Sr<sub>16</sub>CoCuSi<sub>30</sub> (strontium cobalt copper silicide) [Pmm2]; r²SCAN+rVV10; largest atom-resolved magnetic moment 1.09 Bohr magnetons; magnetisation μ<sub>0M</sub> 0.00 T; abs((N_↑ − N_↓)/(N_↑ + N_↓)) at E<sub>F</sub> 0.00 %; lowest energy among non-FM spin configurations, referenced to FM -17 meV per magnetic atom